At the r2SCAN level, ZrFe₆Ge₄ (R-3m, rhombohedral) shows an epitaxial strain on InP(001) (best simple match) of 14.4 %.